SbSeBr (C2/m), spin-restricted by r2SCAN+rVV10 => computed direct gap E_g^dir 1.67 eV
NaNbO2 (P-6m2) by DFT-HSE06 => computed direct gap E_g^dir 2.40 eV